Calculated properties

1. interstitially incorporated Ga in amorphous Y2O3, charge 0, mean over cells' lowest sites: r²SCAN (remark: this method missed its lab check; a learned potential made the glass) nearest-neighbor distance of Ga 1.96 Å
2. gold (Fm-3m), Ga on Au's site at the 1/2⟨110⟩ 60° dislocation, Burgers vector 1/2⟨110⟩, line along ⟨110⟩, glide plane (111), one defect per 8.7 Å of line: PBEsol nearest-neighbor distance of Ga in the bulk 2.86 Å, Löwdin charge of Ga in the bulk -1.08 e